DFT results

Task: estimate the r2SCAN+rVV10 with HSE06 band edges result for Ag2ZnSnTe4 in I-4.
Answer: Fermi-level limit for hole doping measured upward from the top of the valence band -0.04 eV and n-type pinning energy below the conduction band minimum 0.29 eV

Q: What does r2SCAN with HSE06 band edges give for SrBi<sub>6</sub>O<sub>4</sub>(PO<sub>4</sub>)<sub>4</sub> in P-1?
A: The Fermi-level limit for hole doping measured upward from the top of the valence band is 1.86 eV and the n-type pinning energy below the conduction band minimum is 1.45 eV.

Task: estimate the r2SCAN with HSE06 band edges result for BaLu<sub>2</sub>O<sub>4</sub> in Pnma.
Answer: Fermi-level limit for hole doping measured upward from the top of the valence band 0.52 eV and n-type pinning energy below the conduction band minimum 0.17 eV

Q: What does r2SCAN+rVV10 with HSE06 band edges give for C<sub>14</sub>H<sub>14</sub>Cl<sub>2</sub>N<sub>4</sub>Zn in P2<sub>1</sub> (remark: only lower bounds)?
A: The Fermi-level limit for hole doping measured upward from the top of the valence band is 1.67 eV and the n-type pinning energy below the conduction band minimum is 2.21 eV.

Task: estimate the r2SCAN with HSE06 band edges result for periclase (MgO) (remark: only lower bounds).
Answer: Fermi-level limit for hole doping measured upward from the top of the valence band 0.11 eV and n-type pinning energy below the conduction band minimum 0.57 eV

Q: What does r2SCAN+rVV10 with HSE06 band edges give for Cd<sub>2</sub>GeSiAs<sub>4</sub> in I-4?
A: The Fermi-level limit for hole doping measured upward from the top of the valence band is -0.24 eV and the n-type pinning energy below the conduction band minimum is -0.16 eV.

Q: What does r2SCAN with HSE06 band edges give for Ca<sub>4</sub>Nb<sub>2</sub>O<sub>9</sub> in P2<sub>1</sub>/c (remark: only lower bounds)?
A: The Fermi-level limit for hole doping measured upward from the top of the valence band is 2.03 eV and the n-type pinning energy below the conduction band minimum is 0.18 eV.

Task: estimate the r2SCAN+rVV10 with HSE06 band edges result for Sc<sub>2</sub>TeSe<sub>2</sub> in Immm.
Answer: Fermi-level limit for hole doping measured upward from the top of the valence band 0.24 eV and n-type pinning energy below the conduction band minimum -0.38 eV

Q: What does r2SCAN with HSE06 band edges give for Hf<sub>3</sub>SiO<sub>8</sub> in I-42m?
A: The Fermi-level limit for hole doping measured upward from the top of the valence band is 1.55 eV and the n-type pinning energy below the conduction band minimum is 1.04 eV.

Task: estimate the r2SCAN with HSE06 band edges result for SrCa<sub>4</sub>P<sub>8</sub> in C2/m.
Answer: Fermi-level limit for hole doping measured upward from the top of the valence band -0.18 eV and n-type pinning energy below the conduction band minimum -0.14 eV

Task: estimate the r2SCAN with HSE06 band edges result for half-Heusler ScAuSn.
Answer: Fermi-level limit for hole doping measured upward from the top of the valence band -1.09 eV and n-type pinning energy below the conduction band minimum -0.61 eV

Task: estimate the r2SCAN with HSE06 band edges result for skutterudite CoAs<sub>3</sub>.
Answer: Fermi-level limit for hole doping measured upward from the top of the valence band -1.28 eV and n-type pinning energy below the conduction band minimum -0.66 eV